{"compound": "monoclinic CuC4N2H4Cl2", "space_group": "C2/m", "system": "at T = 300 K", "method": "r2SCAN+rVV10", "median heat-carrier speed in the least thermally conductive direction [km/s]": 1.6, "median τph (heat carriers, lowest-κ direction) [ps]": 5.6}
{"compound": "triclinic Ag1 O7 S2", "space_group": "P-1", "system": "at T = 300 K", "method": "DFT (r2SCAN)", "κ-weighted median phonon group velocity for transport along the most conductive direction [km/s]": 1.9, "median lifetime of phonons carrying heat along the best-conducting direction [ps]": 3.1}
{"compound": "cubic B6 O12 Te1 Zn4", "space_group": "I-43m", "system": "at T = 600 K", "method": "DFT (r2SCAN)", "median group velocity of heat-carrying phonons [km/s]": 3.7}
{"compound": "triclinic Co1 O14 S2 Te2 Y2", "space_group": "P-1", "system": "at T = 300 K", "method": "r2SCAN+U", "median heat-carrier speed in the least thermally conductive direction [km/s]": 1.2, "median τph (heat carriers, lowest-κ direction) [ps]": 4.7}
{"compound": "BIBO (BiB3O6)", "system": "at T = 300 K", "method": "DFT (r2SCAN)", "median heat-carrier speed in the least thermally conductive direction [km/s]": 1.6}
{"compound": "BaPdO3", "space_group": "P63cm", "system": "at 300 K", "method": "DFT (r2SCAN)", "median heat-carrier speed in the least thermally conductive direction [km/s]": 1.7}
{"compound": "NaFeMo2O8", "space_group": "C2/c", "system": "at 300 K", "method": "r2SCAN+U", "median heat-carrier speed in the least thermally conductive direction [km/s]": 1.2, "median τph (heat carriers, lowest-κ direction) [ps]": 2.6}
{"compound": "monoclinic Mo3 O14 P2 Sr1", "space_group": "P21/m", "system": "at T = 600 K", "method": "r2SCAN+U", "median heat-carrier speed in the least thermally conductive direction [km/s]": 2.0, "median τph (heat carriers, lowest-κ direction) [ps]": 4.8}
{"compound": "monoclinic C6H4Cl2N2NiO", "space_group": "P2/c", "system": "at T = 300 K", "method": "r2SCAN+rVV10", "median heat-carrier speed in the least thermally conductive direction [km/s]": 1.5, "median τph (heat carriers, lowest-κ direction) [ps]": 12}
{"compound": "monoclinic F1 Fe1 O4 S1", "space_group": "C2/c", "system": "at T = 300 K", "method": "r2SCAN+U", "median heat-carrier speed in the least thermally conductive direction [km/s]": 1.7, "median τph (heat carriers, lowest-κ direction) [ps]": 4.7}